Computed values

4H-SiC (No. 186), F_{i}-F_{i} pair, in its lowest form at each charge by HSE (remark: the pair may not be bound; not checked against measurements) → lowest principal value of the elastic dipole (positive if it expands the crystal) (charge -2, Fermi level at the valence band top) 22.0 eV, middle principal value of the elastic dipole (positive if it expands the crystal) (charge -2, Fermi level at the valence band top) 22.1 eV, highest principal value of the elastic dipole (positive if it expands the crystal) (charge -2, Fermi level at the valence band top) 33.0 eV
m-HfO2, Ag_{Hf}, in its lowest form at each charge by r²SCAN (remark: not checked against measurements) → lowest principal value of the elastic dipole (positive if it expands the crystal) (charge -3, Fermi level at the valence band top) 10.0 eV, middle principal value of the elastic dipole (positive if it expands the crystal) (charge -3, Fermi level at the valence band top) 14.7 eV, highest principal value of the elastic dipole (positive if it expands the crystal) (charge -3, Fermi level at the valence band top) 24.9 eV
C (No. 227), O_{C}, in its lowest form at each charge by r²SCAN → lowest principal value of the elastic dipole (positive if it expands the crystal) (charge -1, Fermi level at the valence band top) -3.6 eV, middle principal value of the elastic dipole (positive if it expands the crystal) (charge -1, Fermi level at the valence band top) 17.6 eV, highest principal value of the elastic dipole (positive if it expands the crystal) (charge -1, Fermi level at the valence band top) 27.4 eV
theta-Al2O3, N_{O}-V_{Al} pair, in its lowest form at each charge by r²SCAN (remark: the supercell may bias an open shell's anisotropy; not checked against measurements) → lowest principal value of the elastic dipole (positive if it expands the crystal) (charge +1, Fermi level at the valence band top) -4.2 eV, middle principal value of the elastic dipole (positive if it expands the crystal) (charge +1, Fermi level at the valence band top) -1.4 eV, highest principal value of the elastic dipole (positive if it expands the crystal) (charge +1, Fermi level at the valence band top) 12.7 eV
diamond cubic Si (Fd-3m), In on Si's site next to interstitial C, in its lowest form at each charge by r²SCAN → lowest principal value of the elastic dipole (positive if it expands the crystal) (charge -1, Fermi level at the valence band top) -1.1 eV, middle principal value of the elastic dipole (positive if it expands the crystal) (charge -1, Fermi level at the valence band top) 11.2 eV, highest principal value of the elastic dipole (positive if it expands the crystal) (charge -1, Fermi level at the valence band top) 22.6 eV
HfZrO4 (No. 7), Mn_{Hf}, an ordered alloy, in its lowest form at each charge by r²SCAN (remark: the supercell may bias an open shell's anisotropy; not checked against measurements) → lowest principal value of the elastic dipole (positive if it expands the crystal) (charge -2, Fermi level at the valence band top) 1.4 eV, middle principal value of the elastic dipole (positive if it expands the crystal) (charge -2, Fermi level at the valence band top) 8.3 eV, highest principal value of the elastic dipole (positive if it expands the crystal) (charge -2, Fermi level at the valence band top) 8.5 eV
Si2N2O (No. 36), Cr_{Si}, in its lowest form at each charge by HSE (remark: the supercell may bias an open shell's anisotropy; not checked against measurements) → lowest principal value of the elastic dipole (positive if it expands the crystal) (charge 0) 2.4 eV, middle principal value of the elastic dipole (positive if it expands the crystal) (charge 0) 5.0 eV, highest principal value of the elastic dipole (positive if it expands the crystal) (charge 0) 7.7 eV
InGaZnO4 (No. 10), W_{In}-Zn_{Ga} pair, with its cations ordered, in its lowest form at each charge by HSE (remark: not checked against measurements) → lowest principal value of the elastic dipole (positive if it expands the crystal) (charge +2, Fermi level at the valence band top) -1.2 eV, middle principal value of the elastic dipole (positive if it expands the crystal) (charge +2, Fermi level at the valence band top) 7.2 eV, highest principal value of the elastic dipole (positive if it expands the crystal) (charge +2, Fermi level at the valence band top) 17.6 eV
beta-Si3N4, C_{N}-O_{i} pair, in its lowest form at each charge by DD-r²SCAN (remark: not checked against measurements) → lowest principal value of the elastic dipole (positive if it expands the crystal) (charge +1, Fermi level at the valence band top) 7.9 eV, middle principal value of the elastic dipole (positive if it expands the crystal) (charge +1, Fermi level at the valence band top) 23.7 eV, highest principal value of the elastic dipole (positive if it expands the crystal) (charge +1, Fermi level at the valence band top) 31.1 eV
wurtzite ZnO (No. 186), Co_{i}, in the lowest form on its migration path by DD-r²SCAN (remark: a rival form or path lies close; the supercell may bias an open shell's anisotropy; not checked against measurements) → lowest principal value of the elastic dipole (positive if it expands the crystal) (charge +2, Fermi level at the valence band top) 8.6 eV, middle principal value of the elastic dipole (positive if it expands the crystal) (charge +2, Fermi level at the valence band top) 14.4 eV, highest principal value of the elastic dipole (positive if it expands the crystal) (charge +2, Fermi level at the valence band top) 14.4 eV
orthorhombic NiSi (No. 62), As_{Si} by r²SCAN (remark: not checked against measurements) → lowest principal value of the elastic dipole (positive if it expands the crystal) 3.6 eV, middle principal value of the elastic dipole (positive if it expands the crystal) 4.6 eV, highest principal value of the elastic dipole (positive if it expands the crystal) 4.9 eV
wurtzite AlN (P63mc), O on N's site next to Y on Al's site, in its lowest form at each charge by HSE (remark: not checked against measurements) → lowest principal value of the elastic dipole (positive if it expands the crystal) (charge +1, Fermi level at the valence band top) 11.1 eV, middle principal value of the elastic dipole (positive if it expands the crystal) (charge +1, Fermi level at the valence band top) 13.8 eV, highest principal value of the elastic dipole (positive if it expands the crystal) (charge +1, Fermi level at the valence band top) 17.5 eV
wurtzite GaN (No. 186), Ag_{i}, in its lowest form at each charge by DD-r²SCAN (remark: not checked against measurements) → lowest principal value of the elastic dipole (positive if it expands the crystal) (charge +2, Fermi level at the valence band top) 25.8 eV, middle principal value of the elastic dipole (positive if it expands the crystal) (charge +2, Fermi level at the valence band top) 25.9 eV, highest principal value of the elastic dipole (positive if it expands the crystal) (charge +2, Fermi level at the valence band top) 27.0 eV
monoclinic Ga2O3, F_{O}-V_{Ga} pair, in its lowest form at each charge by DD-r²SCAN (remark: not checked against measurements) → lowest principal value of the elastic dipole (positive if it expands the crystal) (charge -2, Fermi level at the valence band top) -15.5 eV, middle principal value of the elastic dipole (positive if it expands the crystal) (charge -2, Fermi level at the valence band top) 3.4 eV, highest principal value of the elastic dipole (positive if it expands the crystal) (charge -2, Fermi level at the valence band top) 6.2 eV
alpha-quartz SiO2 (P3221), Cr on Si's site, in its lowest form at each charge by DD-r²SCAN (remark: the supercell may bias an open shell's anisotropy; not checked against measurements) → lowest principal value of the elastic dipole (positive if it expands the crystal) (charge 0) 0.1 eV, middle principal value of the elastic dipole (positive if it expands the crystal) (charge 0) 1.1 eV, highest principal value of the elastic dipole (positive if it expands the crystal) (charge 0) 2.7 eV
diamond-cubic Ge (Fd-3m), Co on Ge's site, in its lowest form at each charge by HSE → lowest principal value of the elastic dipole (positive if it expands the crystal) (charge 0) -3.4 eV, middle principal value of the elastic dipole (positive if it expands the crystal) (charge 0) -3.4 eV, highest principal value of the elastic dipole (positive if it expands the crystal) (charge 0) 4.0 eV